Computed values

Within transition-state theory on r2SCAN+rVV10 (no better than guessing on published processes), the initial uptake of MoCl5 after the inhibitor bis(dimethylamino)dimethylsilane (100 Pa; a full layer wherever it stays) on native copper oxide, modeled as Cu2O(100) with 5.6 bridging OH groups per nm², versus amorphous SiO2 with 4.1 OH groups per nm² (precursor pressure of 10 Pa) (remark: this method missed its lab check on sticking probabilities; first steps on ideal surfaces, not a film's selectivity; one patch of a glass that a learned potential made; the slab has a lower form; this approach missed its lab check on selectivity; uptake on oxidised Cu may be too high) is found to have a lg of the uptake rate on surface-oxidised Cu relative to that on SiO2, at 250 °C of 6.8.